First-principles data

Task: estimate the r2SCAN+rVV10 result for the (010) surface plane of Mn₅FeCo₆ [Cmmm, no. 65] (d_slab = 17.9 Å).
Answer: average DOS within approximately ±0.2 eV of the Fermi level 0.707 states/eV per atom, spin polarization around the Fermi energy 50.22 % and maximum atom-resolved spin moment 3.661 μ_B

Task: estimate the mBJ result for V substituting for Zn in rock-salt ZnO [Fm-3m] (3.7% V).
Answer: net spin magnetization integrated over the cell 3 μ_B and maximum atom-resolved spin moment 2.699 μ_B

Q: What does LDA give for As_Se in Nb₂Pt₃S₈Se₂ [P-3m1, no. 164] (1/6 substitution) (remark: doubtful: it includes the strain energy of another functional's geometry)?
A: The substitution energy is 0.6 eV.

Q: What does HSE06 give for O_S in CuAu-ordered copper aluminum sulfide (1/32 substitution)?
A: The substitution energy is -1.7 eV.

Task: estimate the MACE-MPA-0 (machine-learned potential) result for Ti₃Ge₂ [P4/mbm, no. 127].
Answer: cell volume per atom 16 Å3/atom

Task: estimate the GAM result for the (010) surface plane of Nb₃As₂P [Imm2, no. 44] (d_slab = 5.1 Å).
Answer: electron work function 4.5 eV

Q: What does r2SCAN give for the (010) surface plane of Na₆CdGe₂ [C2/m, no. 12] (d_slab = 7.8 Å)?
A: The average nearest-neighbor distance ⟨dNN⟩ is 2.882 Å, the slab thickness between the outermost nuclei is 5.954 Å and the closest atom–atom distance is 2.529 Å.

Task: estimate the r2SCAN result for the (100) surface of Ca3Pd2Au7 [C2/m] (9.0 Å film).
Answer: E_surf 0.9 J/m^2

Q: What does r2SCAN give for a neutral Te vacancy (site 3 of 3) in Zn8S3Se2Te3 [Pm] (32-atom cell)?
A: The calculated widest DOS gap near the Fermi level EF is 1.413 eV and the calculated energy gap between occupied and unoccupied states is 1.413 eV.

Task: estimate the r2SCAN result for CrCo8 [I4/mmm].
Answer: calculated density 8.859 g/cm3, average nearest-neighbor distance ⟨dNN⟩ 2.472 Å, lattice parameter along the a axis 7.479 Å, lattice parameter c 3.509 Å and Co–neighbour distance averaged over the 12 closest atoms 2.488 Å

Task: estimate the PBEsol result for V_Ir⁰ (site 1 of 3) in La₂Ir₅B₄ [Fmmm, no. 69] (33-atom supercell, referenced to the pure elements).
Answer: ΔEf 3.7 eV

Task: estimate the r2SCAN result for Cu2CdHg3Ga2Se8 [C2].
Answer: cell volume per atom 25 Å3/atom

Task: estimate the HSE06 result for the (110) surface plane of TaNi₂Al₃ [P4/mmm, no. 123] (d_slab = 8.1 Å).
Answer: average DOS within approximately ±0.2 eV of the Fermi level 0.469 states/eV per atom

Q: What does HSE06 give for Ti substituting for Ge in hexagonal GeSb4Te7 [P-3m1] (1 in 4) (remark: doubtful: the moment doesn't fit the electron count, so bands are partly filled on this k-mesh)?
A: The calculated widest DOS gap near the Fermi level EF is 0.486 eV, the calculated energy gap between occupied and unoccupied states is 0.000 eV, the net spin magnetization integrated over the cell is 1.5 μ_B and the maximum atom-resolved spin moment is 0.936 μ_B.
When GeSb4Te7 (amorphous) is measured, the optical gap is 0.5 eV (film, optical transmission).

Q: What does SevenNet-0 (machine-learned potential) give for Ta₂CrMo₂Fe [C2/m, no. 12]?
A: The cell volume per atom is 15 Å3/atom.

Q: What does r2SCAN give for the (110) surface plane of Ti₂Pt₂GaSb [I-42d, no. 122] (d_slab = 4.3 Å)?
A: The E_surf is 1.7 J/m^2.